Computed values

Within r²SCAN, orthorhombic SrGeOS (Pbcm, No. 57) is found to have a mean phonon frequency ⟨ω⟩ for Sr atoms of 124 cm⁻¹, a mean phonon frequency ⟨ω⟩ for Ge atoms of 184 cm⁻¹, a mean phonon frequency ⟨ω⟩ for O atoms of 377 cm⁻¹ and a mean phonon frequency ⟨ω⟩ for S atoms of 216 cm⁻¹.
Within r²SCAN, orthorhombic Hf2TiN (Immm, No. 71) is found to have an energy below which phonons contribute half of the electrical resistivity at 77 K of 15 meV.